Benchmark for NdCo2B2 (I4/mmm)

### Lattice constant a
| source | value | notes |
|---|---|---|
| PBEsol | 3.534 Å | calculated |
| lab | 3.592 Å | body-centred tetragonal, polycrystal, XRD Rietveld refinement |
| lab | 3.594 Å | 298 K |

### Lattice constant c
| source | value | notes |
|---|---|---|
| PBEsol | 9.634 Å | calculated |
| lab | 9.846 Å | body-centred tetragonal, polycrystal, XRD Rietveld refinement |

### Net moment
| source | value | notes |
|---|---|---|
| TM | 0.635 μB/atom | calculated |
| rMS-RPBEl | 0.636 μB/atom | calculated |
| PBEsol | 0.62 μB/atom | calculated |
| PBEsol+SOC | 0.624 μB/atom | calculated |
| HSE06 | 0.631 μB/atom | calculated |
| PBEsol+U | 0.612 μB/atom | calculated |
| lab | 0.252 μB | saturation moment per atom |